First-principles data

[r2SCAN+D4] GeTe (Cmcm), (130) surface: surface energy = 0.24 J/m²
[r2SCAN+rVV10] SrSn3Se4 (R-3m, rhombohedral), (0001)-oriented surface: surface energy = 0.38 J/m²
[r2SCAN] TaMoB3 (Cmcm, orthorhombic), (101)-oriented surface: surface energy = 2.39 J/m²
[r2SCAN+rVV10] Cu2MgSnS4 (I-42m), (001) surface (remark: may be polar): surface energy = 1.25 J/m²
[r2SCAN] LaCuSe2 (P21/c, monoclinic), (001)-oriented surface: surface energy = 0.52 J/m²
[r2SCAN] Fe3Al3Ge2 (P-1), (10-1) surface: surface energy = 1.23 J/m²
[r2SCAN] HfSn15O32 (Fmmm, orthorhombic), (010)-oriented surface: surface energy = 1.38 J/m²
[r2SCAN+U+rVV10] 2H delafossite YCuO2, (10-10)-oriented surface: surface energy = 1.03 J/m²